According to harmonic transition-state theory on rev-vdW-DF2, the reaction NH3* → NH2* + H* on Ir(211) precovered with 1.8 CH2CHCH2 per nm² (1.09 nm² cell) (remark: this method missed its lab check on clean surfaces' barriers; any barrier to entering the layer is left out) has a log10 of the unblocked reaction probability per gas-surface encounter at 300 °C (no blocking by the layer) of -0.3.
According to harmonic transition-state theory on rev-vdW-DF2, the reaction Ru(cymene)(chd)* → Ru(cymene)* + chd* on Ru(10-15) precovered with 5.9 O per nm² (1.69 nm² cell, chd: 1,3-cyclohexadiene, cymene: p-cymene) (remark: this method missed its lab check on clean surfaces' barriers; the barrier may be far too high, as the path may not begin at the reactant's lowest pose; the layer rearranges into a higher form than its reference, and a lower one may exist; the search may have missed a lower arrangement of the layer; may be too fast, as any rise to the separated fragments isn't counted) has a log10 of the unblocked reaction probability per gas-surface encounter at 300 °C (no blocking by the layer) of 0.0.
At the harmonic transition-state theory on rev-vdW-DF2 level, the cleavage of CH3OH* into CH2OH* and H* on the (111) face of rhodium predosed with 2.5 Me-amd per square nanometre (1.57 nm² cell, Me-amd: N,N'-dimethylacetamidinate) (remark: this method missed its lab check on clean surfaces' barriers; any barrier to entering the layer is left out) shows a log10 of the unblocked reaction probability per gas-surface encounter at 300 °C (no blocking by the layer) of -3.4.
According to harmonic transition-state theory on RPBE//rev-vdW-DF2, the loss of one H atom from adsorbed CH3OH to the Mo(110) surface, leaving CH3O* and H*, at a PF3 precoverage of 3.6 per nm² (cell cross-section 1.12 nm^2) (remark: any barrier to entering the layer is left out) has a log10 of the unblocked reaction probability per gas-surface encounter at 300 °C (no blocking by the layer) of -2.8.
At the harmonic transition-state theory on rev-vdW-DF2 level, the reaction O2* → 2 O* on Si-terminated Mo3Si(110) precovered with 17.0 O per nm² (cell cross-section 1.35 nm^2) (remark: this method missed its lab check on clean surfaces' barriers; the layer has a lower arrangement that the search missed; the surface itself rearranges; counts from the reactant's rearranged layer; the search may have missed a lower arrangement of the layer; may include a further rebuilding of the surface; any barrier to entering the layer is left out) shows a log10 of the unblocked reaction probability per gas-surface encounter at 300 °C (no blocking by the layer) of 0.0.